Computed values

interstitial oxygen in amorphous indium gallium zinc oxide (In:Ga:Zn = 1:2:1), at a site where it rests at charge 0 as a peroxide ion, with O bonded to In at 2.11 Å, Zn at 2.11 Å, and O bonded to Ga at 1.85 Å, In at 2.32 Å, Fermi level at the conduction band minimum, against ½O2
functional: HISS
remark: a learned potential made the glass; not checked against measurements, and a related check on crystals missed; a single hole may be bound too weakly; one site in one model
energy of formation for charge state -1: -0.44 eV

Co(CH3N(CH2)CH2CH2N(CH3)CH3) adsorbed on Al/Co-terminated CoAl(110) precovered with 5.5 AlCl per nm², 0.91 nm² cell
functional: rev-vdW-DF2
remark: this method missed its lab check on clean surfaces; an adsorbed state may be short-lived
formation energy referenced to solid Co and gas-phase CH4, NH3 and H2: 5.84 eV
ΔE_ads relative to the clean surface (positive = weaker adsorption): 0.62 eV

Al(CH3)2 on the Al/Ni-terminated (110) surface of NiAl at an initial CH2CHCH2 coverage of 3.2 nm⁻², supercell area of 0.94 nm²
functional: optB88-vdW//rev-vdW-DF2
remark: the same calculation in rev-vdW-DF2 missed its lab check on clean surfaces
reaction energy of formation from solid aluminum, gaseous CH4 and gaseous H2: 0.23 eV
ΔE_ads relative to the clean surface (positive = weaker adsorption): 0.16 eV

HCO on Al/Cu-terminated θ-CuAl2(101)
functional: optB88-vdW//rev-vdW-DF2
remark: the same calculation in rev-vdW-DF2 missed its lab check; the surface itself rearranges
formation energy referenced to gas-phase CH4, H2O and H2: 1.36 eV

C on Si's site near the interface of SiO2 on 4H-SiC(1-100), 0.3 Å into the amorphous SiO2 from interface 1, at a site bonded to 1 C + 3 O, Fermi level at the VBM of 4H-SiC, against graphite and Si
functional: DFT-r2SCAN
remark: one site in one model; includes a wider rearrangement of the stack; involves a charge that breaks a bond of the interface's own; not checked against measurements
formation energy for a defect charge of -2: 10.11 eV

CH3O on EtCp-precovered Rh(111) (1.9 EtCp/nm²), supercell area of 1.57 nm²
functional: rev-vdW-DF2
remark: this method missed its lab check on clean surfaces
formation energy referenced to gas-phase CH4, H2O and H2: 1.00 eV

single O vacancy near where Al2O3 meets the Ga-terminated (001) face of GaAs, 4.7 Å into the amorphous Al2O3 from interface 2, the lower cation-terminated (001) face of GaAs against Al2O3, at a site bonded to 4 Al, Fermi level at the VBM of GaAs, against O2 molecules
functional: HISS
remark: one site in one model; not checked against measurements
formation energy for a defect charge of +1: 5.89 eV
formation energy for a defect charge of 0: 7.14 eV

IrSi [Pnma], neutral Ir vacancy
functional: optB86b-vdW on r2SCAN geometries
remark: not checked against measurements
formation energy relative to bulk Ir: 1.65 eV

atomic N on Si-terminated NbSi2(10-12) with 5.9 N per nm² preadsorbed, supercell area of 1.53 nm²
functional: optB88-vdW//rev-vdW-DF2
remark: the same calculation in rev-vdW-DF2 missed its lab check on clean surfaces; the surface itself rearranges; the layer rearranges into a lower form than its reference
formation energy relative to NH3(g) and H2(g): 0.02 eV
ΔE_ads relative to the clean surface (positive = weaker adsorption): 0.55 eV

Al(Me-amd)(CH3) adsorbed on Al/Cu-terminated η2-CuAl(001) (axes b < c < a), Me-amd: N,N'-dimethylacetamidinate
functional: r2SCAN+rVV10//rev-vdW-DF2
remark: the same calculation in rev-vdW-DF2 missed its lab check
formation energy referenced to solid Al and gas-phase CH4, NH3 and H2: 2.46 eV

Ge on Si's site near the interface of amorphous SiO2 on amorphous InGaZnO4, 0.9 Å into the amorphous SiO2 from interface 2, at a site bonded to 4 O, Fermi level at the VBM of amorphous InGaZnO4, against Ge and Si
functional: HISS
remark: one site in one model; not checked against measurements
formation energy for a defect charge of 0: 3.63 eV

IrO(EtCp) adsorbed on Ir(100)
functional: optB88-vdW//rev-vdW-DF2
remark: the same calculation in rev-vdW-DF2 missed its lab check; an adsorbate's ring lies on the surface, and has nearly left its metal
formation energy referenced to solid Ir and gas-phase CH4, H2O and H2: 5.45 eV

CH3C(CH)N adsorbed on Ni/Si-terminated NiSi(010) (axes b < a < c)
functional: r2SCAN+rVV10//rev-vdW-DF2
remark: the same calculation in rev-vdW-DF2 missed its lab check
formation energy referenced to gas-phase CH4, NH3 and H2: 2.69 eV

oxygen interstitial close to the amorphous HfO2/amorphous Al2O3 interface, 5.8 Å deep in amorphous HfO2 measured from interface 1, +2 state with 3 Hf and 1 O neighbours, -2 state with 4 Hf neighbours, E_F = E_VBM of a-HfO2, relative to free O2 molecules
functional: DFT-HSE06
remark: one site in one model; includes a wider rearrangement of the stack; the defect moves or rebonds away from this site; not converged with the cell's size; its depth differs with its charge; not checked against measurements
formation energy for a defect charge of -1: 2.58 eV
formation energy for a defect charge of -2: 3.52 eV

C2H5 adsorbed on Ru(0001) precovered with 4.9 I per nm², 1.02 nm² cell
functional: rev-vdW-DF2
remark: this method missed its lab check on clean surfaces
formation energy relative to CH4(g) and H2(g): 1.43 eV
ΔE_ads relative to the clean surface (positive = weaker adsorption): 0.69 eV

adsorbed SiH2I on tetragonal WSi2(112) (Si termination, 18.5 W/nm² preadsorbed), supercell area of 1.24 nm²
functional: r2SCAN+rVV10//rev-vdW-DF2
remark: the same calculation in rev-vdW-DF2 missed its lab check on clean surfaces; an adsorbed state may be short-lived; the layer is metastable
formation energy referenced to gas-phase SiH4, HI and H2: -4.51 eV